SOGGA predicts that WS2O in P4/mmm (remark: doubtful: the cell and its end members may not have kept one structure) has a formation energy referenced to the Pm-3m phases of WO3 and WS3 of 7.661 meV per atom. DFT (r2SCAN) gives W2S5O in I4/mmm (remark: doubtful: the cell and its end members may not have kept one structure) a formation energy referenced to the Pm-3m phases of WO3 and WS3 of 48.26 meV per atom.